{"compound": "acetylacetone (enol) adsorbed on α-cristobalite SiO2(101) with 4.9 Si-H per nm²", "system": "not dissociated, surface concentration 0.61E14 cm-2", "method": "r2SCAN+rVV10", "remark": "at best metastable, as a reacted form is lower in r2SCAN+rVV10", "minimum nonbonded O(ads)···Si(surf) distance [Å]": 3.30}